* heavily doped SiGe (F-43m) with 1.56% substitution of Ge by Ga ([Ga] = 3.7×10²⁰ cm⁻³), neutral dopants arranged periodically in an ordered alloy, fixed undoped r2SCAN cell, without spin-orbit interaction: LAK on r2SCAN geometries (remark: not checked against measurements) energy of the conduction valley at L relative to the band edge (undoped host) 0.451 eV, change on doping in the energy of the conduction valley at L relative to the band edge -0.002 eV
* InGaZnO$_4$ (amorphous), O atom (bonded to 1 In and 2 Ga; 3.95 Å from the defect) at an O vacancy (charge +2; the missing O was bonded to 2 In, 1 Ga and 1 Zn; nearest metals Ga at 2.2 Å, Zn at 2.4 Å, In at 2.4 Å, In at 3.0 Å and Zn at 3.4 Å): LAK on r2SCAN geometries (remark: such values missed their lab check; a learned potential made the glass) quadrupole coupling C_Q of ¹⁷O 3.31 MHz
* PH$_3$ on clean monoclinic HfO$_2$(001), 0.95 intact molecules per nm²: r2SCAN+rVV10 (remark: the surface is metastable, as it has a lower form) deformation energy of the surface 0.12 eV, deformation energy of the adsorbate 0.07 eV, interaction energy of the deformed adsorbate and surface -1.15 eV, nonlocal dispersion term of the adsorption energy -0.20 eV, zero-point energy change on adsorption 0.09 eV, highest harmonic wavenumber of the adsorbate 2501 cm-1
* tetragonal zirconia, Ni substituting for Zr, using elemental reference phases for the atomic chemical potentials: HSE06 (remark: a hybrid suits this metal reservoir poorly; not checked against measurements) formation energy with Fermi level in mid gap 7.88 eV, most stable charge with Fermi level in mid gap -2 e, formation energy with Fermi level at valence band top (charge +4) 3.92 eV, formation energy with Fermi level at valence band top (charge +3) 5.18 eV, formation energy with Fermi level at valence band top (charge -1) 11.69 eV, formation energy with Fermi level at valence band top (charge -2) 13.62 eV
* Sc in place of Ga paired with O in place of N at the 180° domain wall on (21-30) in wurtzite GaN, an IDB* with a kink every 2½ cells, whose step moves those kinks, charge +1, defect at (0.333, 0.667, 0) and (0.333, 0.667, -0.5) of the non-polar parent's cell, one defect per 87 Å² of wall: r2SCAN on r2SCAN+rVV10 geometries (remark: not checked against measurements; uncorrected for its images' field, which can attract the wall) binding energy to the wall (positive if they attract) 0.091 eV, size of its energy difference between the two domains 0.299 eV
* gas-phase dissociation NiH(dmap)⁺ → Ni(dmap) + H⁺, dmap: 1-dimethylamino-2-propoxo: ωB97M-V//ωB97X-D3(BJ) (remark: not checked against measurements) dissociation energy at 0 K 8.27 eV
* the gas-phase dissociative ionization e⁻ + NbF2 → NbF⁺ + F + 2 e⁻: B2GP-PLYP-D3(BJ)//ωB97X-D3(BJ) (remark: not checked against measurements; an electronic state is unsure) thermochemical threshold energy at 0 K 13.98 eV
* Br atom transfer from adsorbed SiBrCl$_2$ to the Si-terminated (112) surface of tetragonal WSi$_2$, leaving SiCl$_2$*: RPBE//rev-vdW-DF2 (remark: not checked against measurements) reaction energy (each species adsorbed separately) -0.25 eV
* gaseous ScH, name: scandium monohydride: r2SCAN-D4//ωB97X-D3(BJ) (remark: not checked against measurements; a ground state's spin is unsure; not a one-electron transition, so may not be a spectrum's first strong band) vertical ionization energy 6.34 eV
* 1-methoxy-2-methyl-2-propanol adsorbed on α-cristobalite SiO2(101) with 4.9 single silanols per nm², coverage 0.61 per nm², intact: ωB97M-V//r2SCAN+rVV10 (remark: the same calculation in r2SCAN+rVV10 missed its lab check) adsorption energy (negative if bound) -1.08 eV
* I atom transfer from adsorbed CH$_3$I to the Si-terminated (112) surface of tetragonal MoSi$_2$, leaving CH$_3$*: r2SCAN+rVV10//rev-vdW-DF2 (remark: not checked against measurements) reaction energy (each species adsorbed separately) -2.30 eV
* RhAl (Pm-3m), interstitial Rh, Rh-Rh dumbbell on Rh's site, oriented about ⟨101⟩: r2SCAN relaxation volume (108-site supercell) 28.3 Å³, Bader charge of the interstitial Rh atom -1.73 e